First-principles data

GGA-PBEsol predicts that Hf2Te (100) [C2/m] (film 22.6 angstroms in thickness) has a γ_surf of 0.93 J/m^2.
optB88-vdW gives Nb2MoGa2 (101) [P4/mbm] (film 10.9 angstroms in thickness) (remark: doubtful: it includes the strain energy of another functional's geometry) a γ_surf of 2.32 J/m^2.
r²SCAN+rVV10 predicts that wolframite-type gallium tantalate (010) (film 16.7 angstroms in thickness) has a γ_surf of 1.72 J/m^2.
GGA-PBEsol gives the (001) surface of V [Im-3m] (7.4 Å film) a γ_surf of 2.67 J/m^2. Measurements on V (bcc, Im-3m) find a mean surface energy of 2.5 J/m².